Computed values

| Formula | Symmetry | Functional | Remark | Shortest interatomic distance involving Zn [angstrom] |
|---|---|---|---|---|
| calcium zinc oxide Ca3ZnO4 | Imm2 | DFT (r2SCAN) | doubtful | 1.995 |
| magnesium zinc oxide MgZnO2 | Cm | DFT (PBEsol) | - | 1.967 |